When a Ga atom (with a share of the trapped electrons; neighbours O at 1.87, 1.89 and 2.07 Å; nearest metal Ga at 2.54 Å; 4.54 Å from the defect) at interstitial H (charge -1; as a hydroxyl; nearest metals Ga at 2.4 Å, Ga at 2.6 Å, Zn at 2.7 Å, Ga at 2.8 Å and Ga at 2.8 Å) in amorphous ternary oxide containing gallium and zinc in a mole ratio of 1 to 1 is calculated with DFT (r2SCAN) (remark: not checked against measurements; a learned potential made the glass; metals trap two of the electrons; without the cell's charged background, about 0.2 eV higher per unit of positive charge; with the core hole its sign may differ), the initial-state Ga 1s binding-energy shift (relative to its element's mean in the defect-free film) is 0.07 eV and the initial-state Ga 1s binding-energy shift (relative to the same atom without the defect) is -0.27 eV.

We ran DFT (r2SCAN) on a Ga atom (bonded to 5 O; to 4 O without the defect; 3.23 Å from the defect) at an O vacancy holding one H (charge -1; as H on metal; the missing O was bonded to 2 Ga and 1 Zn; nearest metals Zn at 1.8 Å, Ga at 1.8 Å, Ga at 2.4 Å, Ga at 3.0 Å and Ga at 3.2 Å) in amorphous ternary oxide containing gallium and zinc in a mole ratio of 2 to 1 (remark: not checked against measurements; a learned potential made the glass; it may ionize in a larger cell; metals trap two of the electrons; without the cell's charged background, about 0.2 eV higher per unit of positive charge; with the core hole its sign may differ) and found that its initial-state Ga 1s binding-energy shift (relative to its element's mean in the defect-free film) is -0.61 eV and its initial-state Ga 1s binding-energy shift (relative to the same atom without the defect) is -0.51 eV.

We ran DFT (r2SCAN) on a Ga atom (neighbours O at 1.82, 1.87, 1.93 and 2.33 Å; H at 1.55 Å; nearest metal Ga at 3.01 Å; 1.55 Å from the defect) at interstitial H (charge -1; as H on metal; nearest metals Ga at 1.5 Å, Ga at 1.7 Å, Ga at 2.9 Å, In at 3.0 Å and In at 3.3 Å) in amorphous ternary oxide containing indium and gallium in a mole ratio of 1 to 1 (remark: not checked against measurements; a learned potential made the glass; usually not the lowest form at this charge; without the cell's charged background, about 0.2 eV higher per unit of positive charge; with the core hole its sign may differ) and found that its initial-state Ga 1s binding-energy shift (relative to its element's mean in the defect-free film) is -0.39 eV and its initial-state Ga 1s binding-energy shift (relative to the same atom without the defect) is -0.08 eV.

We ran DFT (r2SCAN) on a Ga atom (bonded to 5 O; 3.80 Å from the defect) at interstitial H (charge -1; as a hydroxyl; nearest metals Ga at 2.6 Å, In at 2.7 Å, Ga at 2.8 Å, Ga at 2.9 Å and Ga at 3.2 Å) in amorphous ternary oxide containing indium and gallium in a mole ratio of 1 to 5 (remark: not checked against measurements; a learned potential made the glass; metals trap two of the electrons, and in HSE06 such forms are almost never as stable as charge +1; includes a lasting rearrangement of the glass; without the cell's charged background, about 0.2 eV higher per unit of positive charge; with the core hole its sign may differ) and found that its initial-state Ga 1s binding-energy shift (relative to its element's mean in the defect-free film) is -0.28 eV and its initial-state Ga 1s binding-energy shift (relative to the same atom without the defect) is 0.21 eV.

We ran DFT (r2SCAN) on a Ga atom (bonded to 4 O; 3.73 Å from the defect) at interstitial H (charge -1; as H on metal; nearest metals Zn at 1.7 Å, Zn at 1.8 Å, Zn at 2.8 Å, Zn at 3.3 Å and Zn at 3.4 Å) in amorphous Ga-Zn oxide (Ga:Zn = 1:5) (remark: not checked against measurements; a learned potential made the glass; usually not the lowest form at this charge; without the cell's charged background, about 0.2 eV higher per unit of positive charge; with the core hole its sign may differ) and found that its initial-state Ga 1s binding-energy shift (relative to its element's mean in the defect-free film) is -0.51 eV and its initial-state Ga 1s binding-energy shift (relative to the same atom without the defect) is -0.01 eV.

We ran DFT (r2SCAN) on a Ga atom (bonded to 4 O; 3.95 Å from the defect) at an O vacancy (charge +2; the missing O was bonded to 2 Ga and 1 Zn; nearest metals Ga at 2.0 Å, Zn at 2.1 Å, Zn at 2.7 Å, Ga at 3.2 Å and Ga at 3.2 Å) in amorphous 2:3:1 indium-gallium-zinc oxide (remark: not checked against measurements; a learned potential made the glass; includes a lasting rearrangement of the glass; without the cell's charged background, about 0.2 eV higher per unit of positive charge; with the core hole its sign may differ) and found that its initial-state Ga 1s binding-energy shift (relative to its element's mean in the defect-free film) is 0.16 eV and its initial-state Ga 1s binding-energy shift (relative to the same atom without the defect) is 0.20 eV.

When a Ga atom (neighbours O at 1.81, 1.82, 1.85 and 1.87 Å; nearest metal Ga at 3.14 Å; 2.42 Å from the defect) at interstitial H (charge +1; as a hydroxyl; nearest metals Ga at 2.4 Å, Ga at 2.5 Å, In at 3.0 Å, Ga at 3.2 Å and Ga at 3.3 Å) in amorphous ternary oxide containing indium and gallium in a mole ratio of 1 to 2 is calculated with DFT (r2SCAN) (remark: not checked against measurements; a learned potential made the glass; includes a lasting rearrangement of the glass; without the cell's charged background, about 0.2 eV higher per unit of positive charge; with the core hole its sign may differ), the initial-state Ga 1s binding-energy shift (relative to its element's mean in the defect-free film) is 0.10 eV and the initial-state Ga 1s binding-energy shift (relative to the same atom without the defect) is 0.14 eV.

We ran DFT (r2SCAN) on a Ga atom (with a share of the trapped electrons; neighbours O at 1.89, 1.95, 2.01 and 2.06 Å; nearest metal Ga at 2.48 Å; 1.63 Å from the defect) at an O vacancy with one H 2.9 Å away (charge -1; as H on metal; the missing O was bonded to 3 Ga; the metals nearest to the vacant site are Ga at 1.6 Å, Ga at 1.6 Å, Ga at 2.1 Å, Ga at 3.4 Å and Ga at 3.4 Å) in amorphous ternary oxide containing gallium and zinc in a mole ratio of 5 to 1 (remark: not checked against measurements; a learned potential made the glass; metals trap two of the electrons; without the cell's charged background, about 0.2 eV higher per unit of positive charge; with the core hole its sign may differ) and found that its initial-state Ga 1s binding-energy shift (relative to its element's mean in the defect-free film) is -0.26 eV and its initial-state Ga 1s binding-energy shift (relative to the same atom without the defect) is 0.01 eV.

When a Ga atom (bonded to 4 O; 3.41 Å from the defect) at interstitial H (charge +1; as a hydroxyl; nearest metals Zn at 2.6 Å, In at 2.6 Å, In at 2.7 Å, Zn at 2.9 Å and Ga at 3.2 Å) in amorphous InGaZnO4 (cooled at 270 K/ps) is calculated with DFT (r2SCAN) (remark: not checked against measurements; a learned potential made the glass; includes a lasting rearrangement of the glass; without the cell's charged background, about 0.2 eV higher per unit of positive charge; with the core hole its sign may differ), the initial-state Ga 1s binding-energy shift (relative to its element's mean in the defect-free film) is 0.17 eV and the initial-state Ga 1s binding-energy shift (relative to the same atom without the defect) is 0.08 eV.

When a Ga atom (bonded to 5 O; to 4 O without the defect; 3.35 Å from the defect) at interstitial H (charge -1; as H on metal; nearest metals In at 1.8 Å, Ga at 2.2 Å, Ga at 2.5 Å, Ga at 2.7 Å and In at 2.8 Å) in amorphous 1:4:1 indium-gallium-zinc oxide is calculated with DFT (r2SCAN) (remark: not checked against measurements; a learned potential made the glass; usually not the lowest form at this charge; includes a lasting rearrangement of the glass; without the cell's charged background, about 0.2 eV higher per unit of positive charge; with the core hole its sign may differ), the initial-state Ga 1s binding-energy shift (relative to its element's mean in the defect-free film) is -0.23 eV and the initial-state Ga 1s binding-energy shift (relative to the same atom without the defect) is -0.44 eV.

When a Ga atom (bonded to 4 O; 3.42 Å from the defect) at interstitial H (charge -1; as H on metal; nearest metals In at 1.9 Å, Ga at 1.9 Å, Zn at 2.0 Å, Ga at 3.1 Å and Ga at 3.3 Å) in amorphous In-Ga-Zn oxide (In:Ga:Zn = 1:3:2) is calculated with DFT (r2SCAN) (remark: not checked against measurements; a learned potential made the glass; usually not the lowest form at this charge; without the cell's charged background, about 0.2 eV higher per unit of positive charge; with the core hole its sign may differ), the initial-state Ga 1s binding-energy shift (relative to its element's mean in the defect-free film) is -0.18 eV and the initial-state Ga 1s binding-energy shift (relative to the same atom without the defect) is -0.21 eV.